Calculated properties

According to r2SCAN, Pd3Sn2Ge in P21/c has a density of 9.46 g/cm³, an energy above competing phases of 25 meV/atom, a cohesive energy of 4.23 eV/atom and a states at Fermi level of 0.25 per eV per atom. According to r2SCAN, CaBe2N2 in P4/mbm has a density of 2.69 g/cm³, an energy above competing phases of 21 meV/atom and a cohesive energy of 5.10 eV/atom. According to r2SCAN+D4, Ge2Si5H2 in Pm has a density of 2.35 g/cm³ and an energy above competing phases of 38 meV/atom. According to r2SCAN, SrCaTiO4 in P4/nmm has a density of 4.38 g/cm³ and a cohesive energy of 6.19 eV/atom. According to r2SCAN, MAB phase AlMn2B2 has a density of 5.49 g/cm³, an energy above competing phases of -12 meV/atom, a cohesive energy of 4.88 eV/atom and a states at Fermi level of 0.36 per eV per atom. At the r2SCAN level, PaSi4N7 in F-43m shows a density of 4.88 g/cm³, an energy above competing phases of 202 meV/atom and a cohesive energy of 6.09 eV/atom. Experiment gives SiS2 (Ibam) a cohesive energy of 4.21 eV per atom (heats of formation). Experiment gives SiS2 (orthorhombic, Ibam) a density of 2.02 g/cm³. According to r2SCAN+rVV10, SiS2 in P42/nmc has a density of 2.45 g/cm³, an energy above competing phases of 56 meV/atom and a cohesive energy of 4.35 eV/atom. According to r2SCAN+rVV10, HfCuCsSe3 in Pnma has a density of 6.27 g/cm³, an energy above competing phases of 7 meV/atom and a cohesive energy of 4.59 eV/atom. According to r2SCAN+rVV10, La4TlK3Se8 in R-3m has a density of 4.93 g/cm³, an energy above competing phases of 0 meV/atom and a cohesive energy of 4.71 eV/atom. At the r2SCAN+rVV10 level, 2H-VSe2 shows a density of 5.61 g/cm³, an energy above competing phases of 6 meV/atom and a cohesive energy of 4.30 eV/atom. According to r2SCAN, rock-salt YbO has a density of 11.56 g/cm³, an energy above competing phases of -152 meV/atom and a cohesive energy of 5.61 eV/atom. According to r2SCAN+rVV10, SnLa2Sb2Te2Se in P4/nmm has a density of 6.75 g/cm³, a cohesive energy of 4.43 eV/atom and a states at Fermi level of 0.235 per eV per atom.